## Sr<sub>2</sub>MgTeO<sub>6</sub> (110) (#12)
band alignment (HSE06, as a correction to r2SCAN) results
remark: about 2.2 eV more on a face of like energy
HSE06 valence band offset (hole barrier) from cubic SiC: -1.12 eV
lower of the HSE06 electron and hole injection barriers from cubic SiC at the lowest-energy surface: -1.12 eV